Calculated properties

## Na2ZnSiSe3S (P1)
r²SCAN+rVV10 results
calculated electronic band gap: 3.04 eV

## Mg₄As₂O (R3̄, rhombohedral)
r²SCAN+rVV10 results
crystal density: 3.09 g/cm^3
energy above the convex hull of competing phases: 213 meV/atom
atomisation energy per atom: 3.53 eV atom⁻¹

## Na₃Ge₃TaSi₂O₁₄ (P1, triclinic)
HSE results
calculated electronic band gap: 4.93 eV

## BeCHF₂ (P3̄m1, trigonal)
r²SCAN+rVV10 results
formation energy from the elements: -2.15 eV atom⁻¹

## thorium copper gallium silicide Th₂CuGa₂Si₃ (P3m1, trigonal), (0001)-oriented surface
r²SCAN results
remark: on the second side of (0001), next to Ga and Si
E_ads(dissociated H₂, adjacent fragments, r2SCAN): 0.07 eV

## rock-salt MgSe (Fm-3m)
r²SCAN+U, scaled to measurement results
Mn²⁺ luminescence energy from r2SCAN+U: 1.90 eV

## TlGdSe2 (R-3m)
r²SCAN results
formation energy from the elements: -1.58 eV atom⁻¹

## intermetallic Li₄IrPtGa₂ (R3m, rhombohedral)
r²SCAN results
B_0: 98 GPa

## intermetallic ScRu₃Al₂ (P3̄m1, trigonal)
r²SCAN results
remark: the magnetic order is undecided
site magnetic moment (max.): 0.29 μ_B
spontaneous magnetization: 0.06 T
abs(P(E_F)): 15 %
min(E_non-FM) − E_FM: 0.0 meV per magnetic atom

## ReSbO5 (I-4)
r²SCAN results
mean atomic volume: 18.7 A^3/atom

## cesium lithium oxide CsLiO (Pnma, orthorhombic)
G₀W₀@r²SCAN (with r²SCAN's spin-orbit coupling added) results
calculated spin-orbit-corrected G0W0 minimum direct gap: 4.68 eV
calculated minimum direct gap minus fundamental gap from G0W0 with spin-orbit coupling: 0.26 eV

## magnesium tungsten nitride Mg₃WN₄ (Pmn2₁, orthorhombic)
G₀W₀@r²SCAN results
calculated E_g^QP (G₀W₀): 4.92 eV

## BaAu2SnSe4 (P-421c)
r²SCAN results
remark: another defect is cheaper
minimum anti-site pair energy: 2.18 eV

## Ba₁₆Y₇CuMo₈O₄₈ (I4mm, tetragonal)
r²SCAN+U results
formation energy from the elements: -3.00 eV atom⁻¹

## intermetallic Ni₆RhZn₃Ga₂ (P1, triclinic)
r²SCAN results
B_0: 185 GPa

## magnesium nickel titanium oxide Mg₃NiTi₄O₁₂ (R3̄, rhombohedral)
r²SCAN results
formation energy from the elements: -3.05 eV atom⁻¹

## Sr24As28Te27 (Pm), neutral Sr vacancy
r²SCAN+rVV10 results
change in total cell magnetization due to one vacancy: 0.00 μ_B

## AuGa₃₁As₈P₂₄ (R3m, rhombohedral), (011̄2)-oriented surface
r²SCAN results
specific surface energy: 0.81 J m⁻²

## cadmium iodide Cd₃I₅ (P3m1, trigonal)
DD-RSH-CAM with spin-orbit coupling results
calculated electronic band gap: 3.26 eV

## Ca2Sc2O5 (P-3m1)
r²SCAN+rVV10 results
mean atomic volume: 12.3 A^3/atom

## lanthanum bismuth oxide La₃Bi₅O₁₂ (I4̄3m, cubic), element: O, temperature: 1200, vacancies: 2
PET-MAD corrected by r²SCAN+U, by classical dynamics results
remark: from a line fitted to a curved Arrhenius plot
O diffusion activation energy E_a (2% of O sites vacant, MD with a DFT-corrected MLIP): 1.43 eV

## intermetallic TiAu₂ (I4/mmm, tetragonal), (001)-oriented surface, slab: large
r²SCAN results
E_ad of F using r²SCAN: -1.43 eV

## AgIn3P2Te2 (P-4m2)
r²SCAN+rVV10 results
formation energy from the elements: -0.31 eV atom⁻¹

## hafnium germanide HfGe (I4₁/amd, tetragonal), (112)-oriented surface
r²SCAN results
WF: 4.20 eV

## palladium indium antimonide Pd₄In₃Sb₅ (P4̄3m, cubic)
r²SCAN results
B_0: 91 GPa

## nickel hafnium tungsten oxide NiHfW₃O₁₂ (P2₁3, cubic)
HSE results
site magnetic moment (max.): 1.75 μ_B
spontaneous magnetization: 0.00 T
min(E_non-FM) − E_FM: -1 meV per magnetic atom

## ordered In₀.₅Ga₀.₅Sb (I4̄2d, tetragonal), (116)-oriented surface
r²SCAN results
specific surface energy: 0.56 J m⁻²

## Y4PdGa12 (Im-3m), (100) surface
r²SCAN results
specific surface energy: 1.18 J m⁻²

## nickel aluminum silicide Ni₈Al₂Si (P4/mmm, tetragonal), (102)-oriented surface
r²SCAN results
specific surface energy: 2.34 J m⁻²

## tungsten molybdenum nitride W₃Mo₂N₆ (P6₃/mcm, hexagonal)
r²SCAN results
magnetization M: 0.00 μB per atom

## intermetallic Sm₄RhSn₄ (C2/m, monoclinic), neutral missing Sn atom (v_{Sn})
GGA-PBEsol results
remark: 4f moments left out
change in total cell magnetization due to one vacancy: 0.00 μ_B

## indium gallium oxide InGaO₃ (R3̄, rhombohedral)
r²SCAN results
shear modulus: 81 GPa
Young's modulus: 214 GPa